DFT results

KTa$_{11}$B$_{4}$Bi$_{2}$ [Pmmm]
functional: r2SCAN
shear modulus G: 73 GPa
Young's modulus (Y): 186 GPa

Ag$_{5}$Pb$_{3}$Zn$_{8}$In(AsO$_{4}$)$_{12}$ [C2]
functional: r2SCAN
shear modulus G: 33 GPa
Young's modulus (Y): 90 GPa

PdZr8P4Se8 [R3m]
functional: r2SCAN
shear modulus G: 30 GPa
Young's modulus (Y): 77 GPa

B$_{2}$AsP [Pca2$_{1}$]
functional: r2SCAN+rVV10
shear modulus G: 156 GPa
Young's modulus (Y): 352 GPa